Calculated properties

Compound & Space group & Method & E$_{form}$ [eV/atom] \\
\hline
ZrInSb$_{2}$ & Amm2, No. 38 & PET-OMat-S (machine-learned potential) & -0.32 \\